First-principles data

monoclinic FeTe (iron(II) telluride) (P2/c) by r²SCAN => net magnetic moment 0.00 μB per atom
tetragonal RuTiO4 (P-421m) by r²SCAN => volume 10.5 Å³ per atom
orthorhombic SnHfCo2O6 (Pba2) by r²SCAN+U+rVV10 => calculated least direct gap 2.58 eV
orthorhombic Pd3Ru2Sb5 (Pnma) by r²SCAN+rVV10 => density 9.63 g/cm³, energy above competing phases 44 meV/atom, cohesive energy 4.39 eV/atom, states at Fermi level 0.45 per eV per atom
orthorhombic Fe2LuGeC (Cmcm) by r²SCAN => lead of parallel spins over the best other order -165 meV per magnetic atom
MgV2(BO3)2 (Pnnm) by r²SCAN+U => volume 9.8 Å³ per atom
orthorhombic IrPtBr7 (Pnma) by r²SCAN+rVV10 => net magnetic moment 0.00 μB per atom
Cu2CrO5 (C2/c) by r²SCAN+U => largest altermagnetic splitting 0.25 eV, mean altermagnetic splitting 0.057 eV, lead of the best altermagnetic order over the best other 8.0 meV per magnetic atom
monoclinic AgZn2P2O8 (P21/c) by r²SCAN => bulk modulus 93 GPa
monoclinic NiV2H6 (Cm) by r²SCAN => calculated band gap 0.00 eV
trigonal Be3TiO (P3) by r²SCAN => density 3.17 g/cm³, energy above competing phases 86 meV/atom, cohesive energy 5.04 eV/atom, states at Fermi level 0.24 per eV per atom
monoclinic VCu2O5 (C2/m) by r²SCAN => volume 12.3 Å³ per atom